{"formula": "4Hb-TaS2", "case": "point defect Sb_S (site 1 of 2), 1 out of 24", "xc": "rVV10", "energy of substitution [eV]": 2.27}
{"formula": "rhombohedral Sc3GaO6", "sg": "R-3, #148", "case": "point defect Sn_Ga (site 1 of 2), 1 out of 4", "xc": "r²SCAN+rVV10", "energy of substitution [eV]": 3.73}